## gaseous SiH3(NC4H8), name: (pyrrolidino)silane
ωB97X-D3(BJ) results
Hirshfeld atomic charge of Si: 0.34 e
partial charge (Hirshfeld) per terminal H on the central Si: -0.09 e
Hirshfeld charge on the pyrrolidino ligand: -0.08 e